{"formula": "anatase TiO2 (I41/amd) with Hf on 1.56% of the Ti sites (4.6×10²⁰ cm⁻³)", "case": "periodic array of neutral dopants, at the undoped r2SCAN lattice", "xc": "DFT-r2SCAN", "remark": "not checked against measurements", "average linear lattice expansion if the cell were free to relax [%]": 0.109, "relative c-axis expansion expected on cell optimization [%]": 0.178, "stress-free strain perpendicular to c [%]": 0.075, "dopant lattice expansion coefficient β = (Δa/a)/N [Å^3]": 2.39, "theoretical lattice-strain contribution to the doping-induced band gap change [eV]": 0.000}
{"formula": "MgO", "sg": "No. 225", "case": "substitutional nickel impurity at the magnesium site (Ni_Mg), overall spin moment 2 μB when the defect charge is 0, 1 μB when it is -1", "xc": "DFT-HSE06", "remark": "such values missed their lab check", "lattice relaxation energy in charge state 0, starting from the relaxed structure of charge state -1 [eV]": 1.39, "mean number of phonons emitted (Huang–Rhys factor) on relaxing in charge state 0 from the charge -1 geometry": 20, "effective phonon frequency ħΩ for charge state 0 in the 0/-1 configuration coordinate diagram [meV]": 65, "lattice relaxation energy in charge state -1, starting from the relaxed structure of charge state 0 [eV]": 1.41, "mean number of phonons emitted (Huang–Rhys factor) on relaxing in charge state -1 from the charge 0 geometry": 20, "effective phonon frequency ħΩ for charge state -1 in the 0/-1 configuration coordinate diagram [meV]": 65}
{"formula": "diamond (C)", "case": "oxygen–aluminum complex (O_C–Al_C), charge 0, spin 1/2, about Cs symmetry, nucleus: C with 4 C at 1.53 to 1.54 Å, 3.7 Å from the atom with the most spin, mean of 2 alike", "xc": "r2SCAN on HSE06 geometries", "atomic spin population (Voronoi partitioning) [electrons]": 0.011}
{"formula": "β-Si3N4", "sg": "P63/m", "case": "Os on Si's site, charge -1, spin 1/2, about Cs symmetry, nucleus: Si with 4 N at 1.68 to 1.76 Å, 2.97 Å from the atom with the most spin, mean of 2 alike", "xc": "PBEsol on HSE06 geometries", "remark": "the isotropic part lacks core polarization", "isotropic HFCC of ²⁹Si [MHz]": -25.4, "anisotropic HF interaction constant b for ²⁹Si (defined by A∥ = a + 2b) [MHz]": -1.18}
{"formula": "interstitial O in amorphous In-Zn oxide (In:Zn = 1:2)", "case": "at a site where it rests at charge 0 as a peroxide ion, with O bonded to Zn at 1.97 Å, Zn at 2.08 Å, and O bonded to In at 2.13 Å, In at 2.23 Å, Zn at 2.42 Å", "xc": "HSE06 (relaxed in HSE06)", "remark": "a learned potential made the glass; not checked against measurements, and a related check on crystals missed; the RPA puts such levels lower in energy; one site in one model; includes a lasting rearrangement of the glass", "transition level ε(0/2-) measured down from the CBM [eV]": 0.61}
{"formula": "MoP", "sg": "P-6m2", "case": "V migration by the interstitial mechanism", "xc": "DFT-r2SCAN", "QB(V, TS) from Bader charge analysis [e]": 0.94, "magnetic moment of V at the transition state [Bohr magnetons]": 0, "relaxation volume at the saddle point [Å^3]": 19.2, "closest V-Mo contact in the saddle-point configuration [Å]": 2.23, "closest V-P contact in the saddle-point configuration [Å]": 2.47}
{"formula": "gas-phase reaction MoCl6 + NH3 → MoCl5(NH2) + HCl", "xc": "transition-state theory on ωB97M-V//PBE0-D3(BJ)", "remark": "not checked against measurements; the barrier from the reactants' complex may be much higher", "log10 of the effective first-order rate constant in s⁻¹ for 100 Pa of coreactant at 200 °C": -2.5, "log10 of the effective first-order rate constant in s⁻¹ for 100 Pa of coreactant at 300 °C": -1.5, "log10 of the effective first-order rate constant in s⁻¹ for 100 Pa of coreactant at 400 °C": -0.7}
{"formula": "bulk crystalline CuCl", "sg": "F-43m", "case": "etch reaction CuCl(s) + HCOOH(g) → Cu(HCOO)(g) + HCl(g)", "xc": "ωB97M-V//r2SCAN+rVV10", "remark": "only r2SCAN+rVV10 has a lab check's verdict", "energy of the overall reaction per atom removed [eV]": 3.00}
{"formula": "B diffusion along the Σ3 (110) twist grain boundary in bcc W", "xc": "DFT-r2SCAN", "remark": "this method missed its lab check", "E(substitutional B) − E(most stable B state there) [eV]": 1.51, "excess energy of B on an interstitial site over the most favorable B configuration there [eV]": 0.00}
{"formula": "the second transition state in the aqueous cleavage of the Si-N bond of Si(NH2)2(OH)-N(SiH3)2 (a cluster model of silicon nitride) by H3PO4 with H3O⁺", "case": "3 further explicit waters, etchant at 1 mol/L, its parts already together, associative path; at this point: H transfer", "xc": "B3LYP-D4/C-PCM", "internuclear distance of the scissile Si–N bond to the leaving group [Å]": 1.737, "imaginary frequency magnitude [cm⁻¹]": 214}
{"formula": "γ-InSe (R3m) with Cl on 2% of the Se sites (3.4×10²⁰ cm⁻³)", "case": "bulk layered crystal, periodic array of neutral dopants, site beside 3 In (in its layer's upper half, along z), at the undoped r2SCAN+rVV10 lattice, no spin-orbit coupling", "xc": "TASK on r2SCAN+rVV10 geometries", "remark": "not checked against measurements", "host-core-aligned shift of the valence band maximum (VBM) with doping [eV]": -0.037, "unfolded weight at the valence band edge Ev [%]": 98, "Cl-projected weight of the valence-band edge [%]": 0.3, "energy shift of the bottom of the conduction band on doping, with the cores of the host atoms lined up [eV]": -0.067, "spectral weight PKm(k) of the conduction band edge state [%]": 97, "chlorine character of the conduction band edge [%]": 1.2}
{"formula": "NbSi2", "sg": "P6222", "case": "K migration by the vacancy mechanism, on Si's site, paired with a vacancy of Si", "xc": "DFT-r2SCAN", "remark": "not checked against measurements; activation energies built on it missed their lab check", "diffusion barrier along [001] [eV]": 2.27, "upper bound on the migration barrier for three-dimensional diffusion [eV]": 2.79, "E_saddle,max (solute hops) − E_min (solute–vacancy pair) [eV]": 2.26}
{"formula": "indium zinc oxide (amorphous, 2 In per 1 Zn)", "case": "H atom (neighbours In at 1.91 Å (which has 3 O), In at 1.93 Å (5 O); nearest O at 2.67 and 2.69 Å) at an O vacancy with one H 2.5 Å away (charge -1; as H on metal; the missing O was bonded to 4 In; the metals nearest to the vacant site are In at 1.6 Å, In at 1.9 Å, In at 2.4 Å, In at 2.6 Å and Zn at 3.6 Å)", "xc": "HSE06 on r2SCAN geometries", "remark": "such values missed their lab check, which had only other elements; a learned potential made the glass; it may ionize in a larger cell; metals trap two of the electrons, and in HSE06 such forms are almost never as stable as charge +1", "²H quadrupole coupling constant C_Q [MHz]": 0.042, "quadrupole asymmetry parameter η": 0.46}
{"formula": "adsorbed CH2CCHNCH on θ-CuAl2(101) with mixed Al/Cu termination", "xc": "optB88-vdW//rev-vdW-DF2", "remark": "the same calculation in rev-vdW-DF2 missed its lab check", "ΔEf (vs. CH4(g), NH3(g), H2(g)) [eV]": 5.48}
{"formula": "OsAl", "sg": "No. 221", "case": "unsupported nanowire of diameter 0.48 nm with its axis along [100], made, 4-atom Al2Os2 repeat unit, axial transport at 300 K", "xc": "DFT-r2SCAN", "remark": "not checked against measurements; a lower magnetic state may have been missed", "ballistic conductance at E − EF = -0.2 eV [G₀]": 5.23, "ballistic conductance at E − EF = -0.1 eV [G₀]": 4.19, "ballistic conductance at E − EF = +0.1 eV [G₀]": 3.99, "ballistic conductance at E − EF = +0.2 eV [G₀]": 3.75}
{"formula": "gaseous ZrF4(C2H4)", "case": "name: (ethylene)tetrafluorozirconium", "xc": "CCSD(T)//ωB97X-D3(BJ)", "remark": "not checked against measurements", "vertical ionisation energy (VIE) [eV]": 11.86, "adiabatic ionisation energy (cation relaxes to weakly associated fragments) [eV]": 10.33, "adiabatic electron affinity (EA_a) [eV]": 1.13, "vertical detachment energy of the anion [eV]": 2.54}
{"formula": "monoclinic Ga2O3", "case": "substitutional lead impurity at the gallium site (Pb_Ga), Ga site in a shell of 6 O, mean radius 2.00 Å, charge states 0 and -1 with net moments of 1 μB and 0 μB respectively", "xc": "DFT-HSE06", "remark": "one charge is never the lowest (negative U)", "transition level ε(0/-) measured from the VBM [eV]": 3.33, "transition level ε(0/-) measured down from the CBM [eV]": 0.87}
{"formula": "gaseous Cu4Ni2(dmae)4(acac)2(OH)2Cl4", "case": "from the crystal with space group P21/c, Z = 2 per primitive cell", "xc": "rev-vdW-DF2", "μ [D]": 0.43, "lowest ω_harm [cm⁻¹]": 16, "average Cu–Cl bond length [Å]": 2.222, "average Ni–O bond length [Å]": 2.038, "average Cu–N bond length [Å]": 2.053, "average Cu–O bond length [Å]": 2.080}
{"formula": "gallium zinc oxide (amorphous, 1 Ga per 2 Zn)", "case": "O atom (bonded to 4 Zn; 3.10 Å from the defect) at an O vacancy holding one H (charge -1; as H on metal; the missing O was bonded to 4 Zn; nearest metals Zn at 1.7 Å, Zn at 2.0 Å, Zn at 2.3 Å, Zn at 2.7 Å and Zn at 3.3 Å)", "xc": "HSE06 on r2SCAN geometries", "remark": "such values missed their lab check; a learned potential made the glass; it may ionize in a larger cell; metals trap two of the electrons, and in HSE06 such forms are almost never as stable as charge +1; includes a lasting rearrangement of the glass", "¹⁷O quadrupolar coupling constant C_Q [MHz]": -2.37}
{"formula": "initially clean In0.5Ga0.5As(110) after adsorption of 12.3 Cl atoms per nm²", "case": "removal of one surface atom as AsCl3(g), A = 1.46 nm² per surface cell", "xc": "HSE06//r2SCAN+rVV10", "remark": "not checked against measurements; a rebuilt layer, which a real surface needn't reach; an upper bound; the alloy is an ordered stand-in", "energy cost of removal at the easiest site found, with any ligands abstracted from the surface [eV]": 2.18}
{"formula": "reaction Ni(dmap)2* → Ni(CH3N(CH3)CH2C(CH3)O)(dmap)* + H* on Al-terminated NiAl(100)", "case": "dmap: 1-dimethylamino-2-propoxide", "xc": "RPBE//rev-vdW-DF2", "remark": "this method puts whole depositions too far uphill; a bond is so stretched that an adsorbate may be little more than its pieces; close to its periodic image, so may depend on the cell's size", "energy of reaction with all species adsorbed separately [eV]": 0.24}
{"formula": "Mn-doped wurtzite ZnO with Mn on 33.3% of cation sites", "case": "fully relaxed, single Zn32Mn16O48 SQS", "xc": "HSE06 on r2SCAN+rVV10 geometries", "remark": "this method missed its lab check; an electronic state is unsure; a structure has almost no gap, so the k-mesh may be too coarse", "theoretical energy gap (counting any defect levels) [eV]": 1.07}
{"formula": "interstitial H near the SiO2/Al0.25Ga0.75N interfaces on both polar faces", "case": "1.5 Å into the amorphous SiO2 from interface 1, the metal face, (0001), of Al0.25Ga0.75N against SiO2, bonded to 1 O at charge +1, bonded to 1 Ga at charge -1, Fermi level at the VBM of Al0.25Ga0.75N, against H2 molecules", "xc": "HISS", "remark": "one site in one model; the H stays a proton, with its electrons on the stack's own atoms; not checked against measurements", "E_f (q = 0) [eV]": 0.86}
{"formula": "4H-SiC", "case": "scandium–carbon complex (Sc_Si–C_Si), 4H polytype, charge -1, C1 symmetry, local vibrational mode: the 2nd highest of 5, mostly of atoms other than the defect's C, in a phonon gap", "xc": "HSE06 at r2SCAN's lattice", "remark": "its lab check passed, but had no case like this", "harmonic vibrational frequency (96-site supercell, single k-point) [cm⁻¹]": 717}